Calculated properties

[rVV10] trigonal ZrSn2Se6 (No. 164): elastic stiffness constant C33 = 36.01 GPa, elastic stiffness constant C44 = 8.61 GPa, Poisson's ratio (Hill) = 0.276
[TASK] Zn2ScGa3O8 (R-3m): hole conductivity effective mass (directional harmonic mean) = 1.483 m₀
[rSCAN] tetragonal K5PS (No. 123): E_form = -0.7 eV per atom
[r²SCAN] tetragonal NbAg2Au (No. 139): compression modulus = 155 GPa